DFT results

Sr8Sb5Te (I-4), point defect V_Sr^0 (site 2 of 2), calculated in a cell of 28 atoms / PBEsol / N(E) within ~0.4 eV of EF 0.639 states/eV per atom
Pd2P (Cmc21) / PBEsol / N(E) within ~0.4 eV of EF 0.339 states/eV per atom
SrCo2Ga2 (I4/mmm), (100) surface, 4.1 Å film / PBEsol / electron work function 3.45 eV
Ag5In (R32), Mg substituting for In, 1 in 4 / r²SCAN (remark: doubtful) / N(E) within ~0.4 eV of EF 0.247 states/eV per atom
Co3Ni4 (I4/mmm) / mBEEF / N(E) within ~0.4 eV of EF 0.896 states/eV per atom / spin polarization ratio near the Fermi energy -70.19 % / largest local magnetic moment (spin contribution) 1.940 μ_B
Sc3ZnN (Cmcm), (110) surface, 12.5 Å film / MACE-MPA-0 (machine-learned potential) / surface energy γ 1.44 J/m²
Hf3Zr2Mn (Cmmm), (100) surface plane, 7.3 Å slab / TM / calculated E_gap 0.00 eV
HfZr3Nb, slab model of the (010) surface, film thickness ~14 Å, plane indexed on the ordered lattice / HSE03 / electron work function 3.81 eV
LiNbO3-type zinc metatitanate, point defect Cr_Zn, 1 out of 8 / r²SCAN / largest local magnetic moment (spin contribution) 2.629 μ_B
Cs3MnO3 (P1), neutral O vacancy (site 3 of 3), 28-atom cell / HSE06 / calculated maximum gap around the Fermi energy 1.043 eV / calculated highest occupied to lowest unoccupied eigenvalue gap 1.043 eV / total spin moment ms of the cell 0.000 μ_B / largest local magnetic moment (spin contribution) 3.808 μ_B
LiBeAs (P63mc), (11-20) surface plane, 9.6 Å slab / MACE-MPA-0 (machine-learned potential) / surface energy γ 0.70 J/m²
TiPt2Ga (Pmmn), point defect V_Ga^0, calculated in a cell of 32 atoms / optPBE-vdW / N(E) within ~0.4 eV of EF 0.557 states/eV per atom